First-principles data

Within HSE06 on r2SCAN geometries, InAs (F-43m) with 6.25% of the In atoms replaced by Al (1.1×10²¹ cm⁻³) (neutral dopants in a periodic supercell, lattice constants fixed at the undoped r2SCAN+rVV10 values, without SOC) (remark: not checked against measurements) is found to have a shift of the valence band maximum on doping, referenced to the host atomic cores of -0.041 eV, an unfolded weight at the valence band edge Ev of 97 %, an Al contribution to the valence band maximum of 0.6 %, a ΔEC on doping (host-core aligned) of 0.017 eV, a band-unfolding weight of the CBM state of 100 % and an aluminum character of the conduction band edge of 2.2 %.
Within r²SCAN, the Σ3 (112)[1-10] symmetric tilt grain boundary in bcc W (remark: this method missed its lab check) is found to have a grain boundary formation energy of 0.831 J/m^2 and a ΔV/A of 0.09 angstrom.
An O atom (bonded to 1 In, 1 Ga and 2 Zn; 3.00 Å from the defect) at an O vacancy holding one H (charge -1; as H on metal; the missing O was bonded to 2 Ga and 1 Zn; nearest metals Ga at 1.9 Å, Zn at 2.5 Å, Ga at 2.9 Å, Ga at 3.1 Å and In at 3.6 Å) in amorphous InGaZnO4 was studied in LAK on r2SCAN geometries (remark: such values missed their lab check; a learned potential made the glass; metals trap two of the electrons, and in HSE06 such forms are almost never as stable as charge +1; includes a lasting rearrangement of the glass), where its ¹⁷O quadrupolar coupling constant C_Q equals 2.20 MHz.
Within r²SCAN, an O vacancy holding two H in amorphous In-Zn oxide (In:Zn = 1:5) (mean over sites) (remark: a learned potential made the glass; not checked against measurements) is found to have a reaction energy per H for filling the vacancy from H₂ gas (negative = favorable), charge state 0 when empty and 0 when filled, Fermi level at the CBM of -0.02 eV and a reaction energy per H for filling the vacancy from H₂ gas (negative = favorable), charge state +2 when empty and 0 when filled, Fermi level at the CBM of 0.34 eV.
the Ag(001)/P4mm-PbZr₀.₅Ti₀.₅O₃(001)/Ag(001) junction in short circuit (17 cation planes thick, ending in (Zr,Ti)O2, ordered alloy, fcc Ag strained to fit the film, abrupt single-domain model) was studied in r2SCAN+rVV10 (remark: not checked against measurements), where its εzz at the film center (relative to bulk at the same in-plane lattice) equals -1.0 % and its average out-of-plane polar displacement of cations relative to anions in the bulk equals 0.42 angstrom.
The reaction In (adatom) + Si (top layer) → In (top layer) + Si (adatom) (an adatom's exchange into the top layer) on clean silicon (001) 2×1 surface under an equibiaxial in-plane strain of −3.0% (surface supercell of 2.22 nm²) was studied in RPBE//r2SCAN+rVV10 (remark: not checked against measurements), where its net energy change on reaction, ΔE equals 1.10 eV.
Within harmonic transition-state theory on rev-vdW-DF2, the decomposition of surface-bound CH₃OH to surface-bound CH₂OH and hydrogen adatom on Mo(110) (remark: this method missed its lab check on barriers) is found to have a log10 k_fwd (s⁻¹) at 200 °C of 6.2, a log10 k_fwd (s⁻¹) at 300 °C of 7.2, a log10 k_fwd (s⁻¹) at 400 °C of 7.9, a log10(k_rev/s⁻¹) at 300 °C, per site at unit coverages of 2.0 and a log10 of the reaction probability per gas-surface collision at 300 °C of -1.9.
the aqueous conversion of [CoCl4(H2O)2]⁻ (octahedral, singlet) to [CoCl4]⁻ (tetrahedral, quintet) (balanced with H2O(l)) was studied in LC-ωPBE-D3(BJ)/SMD//B3LYP-D4 with no outer waters (remark: not checked against measurements; a closed shell was kept, though an open one is lower; a structure keeps a stray imaginary mode), where its standard Gibbs free energy change at 25 °C equals -43.7 kJ/mol.
A surface Hf atom (bonded to 6 O, and to O of the adsorbate; 1.6 Å below the adsorbate-free surface's top heavy atom; one of 2 alike) beside the adsorbed product of the step O-Hf(OMe)3* + H2O → O-Hf(OH)(OMe)2* + MeOH (earlier: Hf(OMe)4 monomer binds at O-H and loses OMe as MeOH) on hydroxylated monoclinic HfO2(-111), with 2.3 terminal OH and 2.3 bridging OH per nm² (coverage 0.76 per nm²) was studied in HSE06 ΔSCF on r2SCAN+rVV10 geometries (remark: its lab check passed, but had no case like this; its calibration, in a metal, may not carry over; the product may have lower forms; less sure for a transition metal in a compound), where its Hf 4f7/2 BE (vs. E_vac of the adsorbate-free surface, one-point calibration to experiment) equals 21.49 eV.
Within LDA, zinc blende GaN with Zr on 18.8% of the cation sites and compensating vacancies on 6.25% of the cation sites (stress-free, one quasi-random Ga36Zr9N48 cell) (remark: not checked against measurements) is found to have an energy above the wurtzite phase of 42.1 meV per formula unit.
Within ωB97X-D3(BJ), the BCl₃ + Zn(C₂H₅)₂ → BCl₂CH₂CH₃ + Zn(C₂H₅)Cl ligand-exchange transition state in the gas phase (singlet reaction channel) is found to have a B···Cl separation in the bond undergoing cleavage of 1.79 angstrom, a Mayer bond order of the scissile boron–chlorine bond of 1.18, a Zn···C separation in the bond undergoing cleavage of 2.01 angstrom, a Mayer bond order of the scissile zinc–carbon bond of 0.81, a distance between the B and C atoms of the bond being made of 2.49 angstrom and a B–C Mayer bond order (forming bond) of 0.20.
the gas-phase dissociative ionization e⁻ + SiMe2(OEt)2 → SiMe(OEt)2 + CH3⁺ + 2 e⁻ was studied in PBE0-D3(BJ)//ωB97X-D3(BJ) (remark: not checked against measurements), where its minimum energy thermochemically required for the reaction at 0 K equals 13.89 eV.